We ran DFT-PBEsol on MgHfSi2O7 in #5 (biaxially strained by +2.4% in the (010) plane, cell otherwise fixed) and found that its CBM effective mass is 0.51 mₑ.
We ran DFT-PBE on SnSi4C5 in I-4m2 and found that its CBM effective mass is 0.30 mₑ.
When cubic ZrO2 in #225 is calculated with revPBE, the CBM effective mass is 0.83 mₑ.
We ran mBJ on CsRbCd2F6 in #225 (-1% uniaxial strain parallel to [111]) and found that its CBM effective mass is 0.55 mₑ.
When Zr2Si3O10 in #5 is calculated with DFT (r2SCAN), the CBM effective mass is 0.94 mₑ.
When In2Ga2AlN5 in R3m (+3% uniaxial strain along [11-20], other dimensions held) is calculated with DFT (LDA), the CBM effective mass is 0.26 mₑ.
When GaAl6N7 in #160 (P = 10 GPa) is calculated with PBE+D3, the CBM effective mass is 0.38 mₑ.
We ran PBE+U on MgS in #186 and found that its CBM effective mass is 0.26 mₑ.
When Sn4Se5S3 in Cm (-1% uniaxial strain along [100]) is calculated with PBE+D3, the CBM effective mass is 0.31 mₑ.
We ran DFT-PBE on Y2AlBN4 in #8 (P = 5 GPa) and found that its CBM effective mass is 0.39 mₑ.
When TiSiC2 in #160 (+2% (0001) biaxial strain) is calculated with optB88-vdW (remark: doubtful), the CBM effective mass is 1.01 mₑ.
We ran PBE+D3(BJ) on MgZn4S5 in #160 (+1.5% (0001) biaxial strain) and found that its CBM effective mass is 0.18 mₑ.
We ran RPBE on a free-standing 2D crystal of Zr4S5Se3 (biaxial strain ε∥ = +1.6%) (remark: doubtful) and found that its CBM effective mass is 0.47 mₑ.
We ran DFT-PBEsol on Ge3Si11 in R3m (+1% uniaxial strain along [0001]) (remark: doubtful: the gap is so narrow that the bands may be inverted) and found that its CBM effective mass is 0.26 mₑ.
We ran DFT-PBE on Sr2CaMoO6 in Fm-3m and found that its CBM effective mass is 0.85 mₑ.
We ran DFT-PBE on CaGa4O7 in #15 (-1% (001) biaxial strain) and found that its CBM effective mass is 0.36 mₑ.